Calculated properties

[HSE] monoclinic LaCuSe2 in #14: calculated smallest direct gap = 1.71 eV
[LDA] monoclinic Li3DyS3 in #6, compare: mixture (remark: 4f levels left out): volume in the local-density approximation = 18.12 A^3/atom, LDA-calculated formation enthalpy ΔH_f at 0 K = -1.673 eV per atom
[r²SCAN] Hf2FeCo3Si4 in P-4m2: crystal density = 8.86 g cm⁻³, signed distance to the hull of all other phases (positive above) = 17 meV atom⁻¹, cohesive energy = 5.66 eV per atom, D(E_F) = 0.38 per eV per atom
[r²SCAN] orthorhombic MnRhAs in #62: E_f = -0.51 eV per atom